Computed values

With MACE-MPA-0 (machine-learned potential), we obtain for orthorhombic Cu$_2$LaSi$_2$ (Fmmm) a shear modulus (VRH average) of 63.55 GPa, an aggregate Young's modulus Y (VRH) of 157.1 GPa, an elastic tensor component C$_{11}$ of 182.0 GPa, an elastic tensor component C$_{12}$ of 35.83 GPa, an elastic tensor component C$_{13}$ of 71.48 GPa and an elastic tensor component C$_{33}$ of 175.7 GPa.

With PBEsol, we obtain for a (100)-oriented tetragonal Ni$_2$PtRh surface (I$\bar{4}$m2) (thickness t = 5.5 Å) a surface energy per unit area of 2.50 J m-2.

Calculations on a (100)-oriented orthorhombic strontium dioxide surface (Immm) (thickness t = 10.5 Å) with optB88-vdW (remark: doubtful: it includes the strain energy of another functional's geometry) yield a surface energy per unit area of 1.01 J m-2.

With HSE06, we obtain for the neutral Si vacancy ($\mathrm{V_{Si}}$) (site 1 of 3) in tetragonal CSi$_7$ (I$\bar{4}$2m) (32 atoms/cell) a calculated largest spacing between adjacent energy levels near the Fermi level of 0.558 eV and a calculated HOMO-LUMO gap of 0.000 eV.